| Formula | System | Functional | Remark | Segregation energy from a substitutional site in bulk NiSi2 (negative if bound) (most stable site) [eV] |
|---|---|---|---|---|
| P substituting for Ni at the Σ5 (310)[001] symmetric tilt grain boundary in fluorite NiSi2 | one solute atom per 0.92 nm² | DFT (r2SCAN) | not checked against measurements | -1.75 |